Computed values

compound  functional  remark  standard deviation over samples of the long-range migration barrier from the deepest site (charge +1) [eV]
interstitial hydrogen in amorphous indium silicon oxide (In:Si = 14:1)  r2SCAN meta-GGA  a learned potential made the glass; the activation energy is too high, to judge by measurements on In-Ga-Zn oxides  0.07
interstitial H in amorphous In2O3 (in cells of 150 atoms)  HSE06 hybrid DFT  a learned potential made the glass; the activation energy is too high, to judge by measurements on In-Ga-Zn oxides  0.10